compound, symmetry, method, average distance from Ba to its 8 nearest neighbors [Å], average distance from Sr to its 8 nearest neighbors [Å]
BaSrMgSi2O7, "P21, No. 4", HSE06, 2.791, 2.682